Simulation summary

vanadium cobalt nickel silicide V2CoNi2Si4 in P3m1, trigonal, neutral vacant Si site (next to 1 Co, 3 Ni and 6 Si), 36-atom cell, μi = μi(pure element) / SevenNet-0 (machine-learned potential) / formation energy: 1.27 eV